Within r2SCAN, NbCoGe in Pnma (+2.25% uniaxial strain along [001], other dimensions held) is found to have a density of states within about 0.4 eV of the Fermi level of 0.567 states/eV per atom, an energy relative to the unstrained cell of 7.299 meV/atom and a uniaxial stress, positive in tension of 7.445 GPa.

Within BEEF-vdW, Ag$_4$Fe$_{11}$MnNi$_2$Pd$_2$ in I4mm is found to have a density of states within about 0.4 eV of the Fermi level of 0.949 states/eV per atom, a spin polarisation near the Fermi level of -47.34 % and a largest spin moment on one atom of 3.269 μB.

Within HSEsol, Fe5Co2Ni5 in C2/m (+2.25% shear strain between [010] and [001]) is found to have a density of states within about 0.4 eV of the Fermi level of 0.308 states/eV per atom, a spin polarisation near the Fermi level of -34.15 % and a largest spin moment on one atom of 3.312 μB.

Within OFR2, the In-Ga-Bi compound InGaBi$_2$ in Fdd2 is found to have a density of states within about 0.4 eV of the Fermi level of 0.107 states/eV per atom.

Within AM05, Ge$_4$MoTaTi$_4$Zr$_2$ in I4mm is found to have a density of states within about 0.4 eV of the Fermi level of 0.716 states/eV per atom.

Within HSE06+D3(BJ), C4H6Se4 in P21/c (remark: doubtful: the cell's symmetry or starting geometry may have kept it from a lower structure) is found to have a density of states within about 0.4 eV of the Fermi level of 0.079 states/eV per atom.

the Fe-Zn compound FeZn$_6$ in Fm$\bar{3}$m (ISPIN = 1) was studied in MS-B86bl, where its density of states within about 0.4 eV of the Fermi level equals 0.441 states/eV per atom.

the Ta-W-Mo compound TaW$_2$Mo$_3$ in I4/mmm was studied in optB88-vdW, where its density of states within about 0.4 eV of the Fermi level equals 0.480 states/eV per atom.

the titanium tungsten nickel silicide TiWNi$_2$Si$_2$ in P2$_1$/m was studied in MS0, where its density of states within about 0.4 eV of the Fermi level equals 0.594 states/eV per atom.

Within r2SCAN+rVV10, the Ta-V-Cr-Rh compound Ta$_2$V$_2$CrRh in P$\bar{1}$ is found to have a density of states within about 0.4 eV of the Fermi level of 0.711 states/eV per atom and an energy relative to the Amm2 order of 27.15 meV/atom.

Within PBEsol, manganese diboride (MnB$_2$) in P6/mmm (-1.2% uniaxial strain parallel to [0001]) is found to have a density of states within about 0.4 eV of the Fermi level of 0.272 states/eV per atom, a largest spin moment on one atom of 2.138 μB, a magnetocrystalline anisotropy (positive for an easy axis) of -0.025 meV/atom, a magnetocrystalline anisotropy per volume (positive for an easy axis) of -0.540 MJ/m³, an orbital moment of the most magnetic element of 0.008 μB and an energy relative to the unstrained cell of 1.022 meV/atom. In experiments on unstrained MnB2 (P6/mmm), the ordered moment is 2.6 μB (for Mn, 77 K).

Within r2SCAN+rVV10, CdI2-type FeBr2 in P-3m1 (spins up-up-down) is found to have a density of states within about 0.4 eV of the Fermi level of 0.855 states/eV per atom, a spin polarisation near the Fermi level of -28.30 %, a largest spin moment on one atom of 3.552 μB and an energy relative to the parallel start of 90.02 meV per Fe atom. As measured, FeBr2 (CdI2 type, P-3m1) has an ordered moment of 4.4 μB (for Fe, extrapolated to 0 K).